Simulation summary

| Formula | Case | Functional | Remark | Result |
|---|---|---|---|---|
| Cu diffusion along the Σ19 (331)[1-10] symmetric tilt grain boundary in fcc Al | - | RPBE | the same calculation in r2SCAN missed its lab check | Em of the Cu–vacancy complex on Al sites, ∥ [1-10] 0.47 eV; Em of the Cu–vacancy complex on Al sites, ∥ [11-6] 0.75 eV; Em(Cu_i) along [1-10], interstitial or interstitialcy 0.18 eV; Em(Cu_i) along [11-6], interstitial or interstitialcy 1.05 eV |
| Cu diffusion along the coincidence interface of Al(111) with Ti-terminated TiN(111) | matched at 13:12 surface cells, rotated by 16.1°, TiN strained by -1.7% and -1.7% | PBEsol | the same calculation in r2SCAN missed its lab check; an idealized interface | Em of the Cu–vacancy complex on Al sites, ∥ [-101] 0.53 eV; Em of the Cu–vacancy complex on Al sites, ∥ [1-21] 0.53 eV; Em(Cu_i) along [-101], interstitial or interstitialcy 0.68 eV; Em(Cu_i) along [1-21], interstitial or interstitialcy 0.68 eV |